Simulation summary

Q: What does r2SCAN meta-GGA give for SrCu2In2 in C2/m?
A: The N_4d(EF) of Sr in states/(eV·Sr atom) is 0.52, the N_3d(EF) of Cu in states/(eV·Cu atom) is 0.11, the N_5s(EF) of In in states/(eV·In atom) is 0.081 and the N_5p(EF) of In in states/(eV·In atom) is 0.73.

Task: estimate the r2SCAN meta-GGA result for Sr2NiCuGe4 in Amm2.
Answer: N_4d(EF) of Sr in states/(eV·Sr atom) 0.31, N_3d(EF) of Ni in states/(eV·Ni atom) 0.53, N_3d(EF) of Cu in states/(eV·Cu atom) 0.17, N_4s(EF) of Ge in states/(eV·Ge atom) 0.045 and N_4p(EF) of Ge in states/(eV·Ge atom) 0.37

Task: estimate the r2SCAN meta-GGA result for Zr4GaP in P4/mcc.
Answer: N_4d(EF) of Zr in states/(eV·Zr atom) 0.61, N_4s(EF) of Ga in states/(eV·Ga atom) 0.013, N_4p(EF) of Ga in states/(eV·Ga atom) 0.27 and N_3p(EF) of P in states/(eV·P atom) 0.11

Q: What does r²SCAN+U give for MgMn2AsO4 in C2/c?
A: The N_3d(EF) of Mn in states/(eV·Mn atom) is 0.007, the N_4s(EF) of As in states/(eV·As atom) is 0.009, the N_4p(EF) of As in states/(eV·As atom) is 0.070 and the N_2p(EF) of O in states/(eV·O atom) is 0.010.

Q: What does r2SCAN meta-GGA give for Sr2MgRuO6 in R-3?
A: The N_4d(EF) of Sr in states/(eV·Sr atom) is 0.063, the N_4d(EF) of Ru in states/(eV·Ru atom) is 1.37 and the N_2p(EF) of O in states/(eV·O atom) is 0.35.

Q: What does r2SCAN meta-GGA give for MgAgZn2 in P4mm?
A: The N_4d(EF) of Ag in states/(eV·Ag atom) is 0.023 and the N_3d(EF) of Zn in states/(eV·Zn atom) is 0.004.

Task: estimate the r2SCAN meta-GGA result for Zr2TiNb in Fm-3m.
Answer: N_4d(EF) of Zr in states/(eV·Zr atom) 0.86, N_3d(EF) of Ti in states/(eV·Ti atom) 0.78 and N_4d(EF) of Nb in states/(eV·Nb atom) 0.89

Task: estimate the r2SCAN meta-GGA result for Ni3Cu in P-6m2.
Answer: N_3d(EF) of Ni in states/(eV·Ni atom) 0.89 and N_3d(EF) of Cu in states/(eV·Cu atom) 0.11